Computed values

hydroxylated α-Al$_{2}$O$_{3}$(0001) surface with 15.3 bridging OH groups per nm², O atom (in AlHO; bonded to H and Al) of the adsorbed product of the step (O)2AlMe* + H2O → (O)2Al(OH)* + CH4 (earlier: AlMe3 monomer binds at O-H and loses Me as CH4, then the grafted group loses Me as CH4 to another O-H), coverage 0.73 per nm² / r²SCAN ΔSCF on r²SCAN+rVV10 geometries (remark: its lab check passed, but had no case like this; the product may have lower forms) / O 1s core-electron binding energy (CEBE) from the adsorbate-free substrate's vacuum level on a scale anchored to one measured line: 536.18 eV / oxygen 1s core-electron binding energy shift (ΔCEBE) from the same level in the substrate: 1.94 eV / initial-state term of ΔE$_{B}$(O 1s) relative to the substrate line: 0.58 eV / O 1s final-state shift vs. the substrate line: 1.36 eV
α-quartz SiO2(10-10) with 7.6 vicinal silanols per nm², surface O atom (bonded to 2 Si; 2.6 Å below the surface's top heavy atom; one of 10 alike) / PBEsol ΔSCF on r²SCAN+rVV10 geometries (remark: its lab check passed, but had no case like this) / binding energy E$_{b}$ of the oxygen 1s level with respect to the vacuum level on a scale anchored to one measured peak: 538.08 eV / oxygen 1s core-electron binding energy shift (ΔCEBE) from the same level in the substrate: 0.00 eV
bare monoclinic HfO2(-111), surface O atom (bonded to 2 Hf, and to Si of the adsorbate; 0.1 Å above the adsorbate-free surface's top heavy atom) beside reacted SiMe2(NMe2)2 (split into C4H12NSi (on Hf and O) and C2H6N (on Hf)), coverage 0.76 per nm² / PBEsol ΔSCF on r²SCAN+rVV10 geometries (remark: its lab check passed, but had no case like this; other products may be lower) / O 1s core-electron binding energy (CEBE) from the adsorbate-free substrate's vacuum level on a scale anchored to one measured line: 536.48 eV / oxygen 1s core-electron binding energy shift (ΔCEBE) from the same level in the substrate: 0.82 eV